H transfer to the surface (N(CH3)2* → CH3NCH2* + H*) on the Al-terminated Al3Ta(110) slab with a preadsorbed O layer of 8.6 atoms nm⁻², slab cell with a surface area of 1.4 nm²; harmonic transition-state theory on optB88-vdW//rev-vdW-DF2 (remark: the same calculation in rev-vdW-DF2 missed its lab check on clean surfaces' barriers; the surface itself rearranges; the layer rearranges into a lower form than its reference; the layer has a lower arrangement that the search missed; counts from the reactant's rearranged layer; the search may have missed a lower arrangement of the layer); log10 of the forward rate constant in s⁻¹ (200 °C): -2.2; log10 of the forward rate constant in s⁻¹ (300 °C): 0.7; log10 of the forward rate constant in s⁻¹ (400 °C): 2.6
initially clean α-Al2O3(1-102) surface with 4.1 O atoms per nm² each replaced by 2 Cl, 1.22 nm² slab cell; HSE06//r2SCAN+rVV10 (remark: a rebuilt layer, which a real surface needn't reach); highest occupied level of the slab's upper half (relative to vacuum): -8.85 eV; lowest unoccupied level of the slab's upper half (relative to vacuum): -2.52 eV
Ag_5 cluster on the clean RuAl(110) surface, most favorable adsorption geometry found, cluster unreacted with the surface; r2SCAN+rVV10 (remark: this method missed its lab check; the program warned about an electronic state; the slab's magnetism may be an artefact); binding energy per atom against isolated adatoms (positive if bound): 0.30 eV; energy to detach one atom as an isolated adatom: 0.46 eV; energy per atom relative to the bulk metal: 0.09 eV; binding energy per atom against free atoms (positive if bound): 3.08 eV; energy to split into adsorbed clusters of 3 and 2 atoms: 0.62 eV
reaction Ir(C2H4)2(Cp)* → Ir(C2H4)2* + (Cp)* on Ir(111) precovered with 5.6 CO per nm², slab cell with a surface area of 1.61 nm²; rev-vdW-DF2 (remark: this method missed its lab check on clean surfaces' barriers; any barrier to entering the layer is left out; DFT didn't follow the whole path); energy of the transition state relative to the gas-phase reactant: -0.18 eV
the aqueous cleavage of the Si-O bond of Si(OSiH3)F2-OSiH3 (a cluster model of SiO2) by F⁻, 4 further explicit waters, etchant at 1 mol/L, associative path; LC-ωPBE-D3(BJ)/SMD//B3LYP-D4 (remark: this method missed its lab check; the change with temperature is unreliable); log10 of the Eyring rate per bond in s⁻¹ (80 °C, 1 mol/L of etchant): 4.7
Si(100)(2×1) with H–Si–Si–H dimers after taking up 5.1 × 10¹⁴ HCl/cm², recoil ejection of H from the surface, H coordinated to 1 Si of the surface, topmost atom 1.55 Å higher, H kicked straight out along the normal, lateral cell area 1.18 nm², 0 K; r2SCAN (remark: this method missed its lab check on differences between elements' cohesive energies); frozen-atom removal energy (to take neutral H far away with every atom frozen): 3.81 eV
Sn-alloyed polar Pca2₁ HfO2 with Sn on 6.25% of cation sites, (001)-oriented film at -2% epitaxial strain, biaxial, one Hf30Sn2O64 special quasirandom structure, uniform switching through the t-phase; PBEsol (remark: the same calculation in r2SCAN+rVV10 missed its lab check; real films switch at far lower fields); intrinsic coercive field from the path's steepest slope (forward): 18.3 MV/cm; intrinsic coercive field from the path's steepest slope (backward): 19.2 MV/cm
Mo diffusion along the (10-11)[1-210] symmetric tilt grain boundary in hcp Ru; RPBE (remark: the same calculation in r2SCAN missed its lab check); migration barrier of the pair of substitutional Mo and a vacancy on Ru sites (along [1-210]): 1.75 eV; migration barrier of the pair of substitutional Mo and a vacancy on Ru sites (along [10-1-2]): 2.40 eV
amorphous In2O3 with an amorphous HfO2 overlayer, Hf atom (bonded to 6 O at 2.00 to 2.20 Å; 3.0 Å from the defect's centre; 0.5 Å into the amorphous HfO2 from the interface) at an O vacancy with added N (charge +5; 0.4 Å into the amorphous In2O3 from the interface) in a stack; PBEsol ΔSCF on HSE06 geometries (remark: atoms' shifts narrowly missed their lab check; one small model of the interface; includes a wider rearrangement of the stack; an unsure alignment; atoms move off their sites; the passivant doesn't stay bonded at the defect; a lower structure may be missing; the frozen core made Hf's shifts 21% too large in test molecules); core-level Hf 4f binding-energy shift (relative to the mean line inside the amorphous HfO2 without the defect): 0.01 eV; initial-state part of the Hf 4f shift (relative to the mean line inside the amorphous HfO2 without the defect): 0.07 eV; final-state (screening) part of the Hf 4f shift (relative to the mean line inside the amorphous HfO2 without the defect): -0.06 eV
SiH3Cl* → SiH2Cl* + H* on Si-terminated C54-TiSi2(111) with preadsorbed C6H6 at 1.7 nm⁻², slab cell with a surface area of 1.82 nm²; harmonic transition-state theory on optB88-vdW//rev-vdW-DF2 (remark: the same calculation in rev-vdW-DF2 missed its lab check on clean surfaces' barriers; a pose with a barely broken bond is lower; an adsorbed state may be short-lived); log10 of the forward rate constant in s⁻¹ (200 °C): 12.8; log10 of the forward rate constant in s⁻¹ (300 °C): 12.8; log10 of the forward rate constant in s⁻¹ (400 °C): 12.8
Si vacancy decorated with 4 H near the a-SiO2/a-InGaZnO4 heterointerface, distance from interface 1 into the amorphous SiO2: 1.8 Å; r2SCAN (remark: one site in one model; one charge is only metastable; includes a wider rearrangement of the stack; the same calculation in HSE06 missed its lab check); transition level above valence band of amorphous InGaZnO4 (+2/+1): -0.43 eV
reaction Al(Me-amd)Cl* → AlCl* + Me-amd* on Al/Cu-terminated η2-CuAl(001) (axes b < c < a), Me-amd: N,N'-dimethylacetamidinate; optB88-vdW//rev-vdW-DF2 (remark: the same calculation in rev-vdW-DF2 missed its lab check; the saddle has no imaginary mode on a rigid slab); activation barrier from the adsorbed reactant: 1.00 eV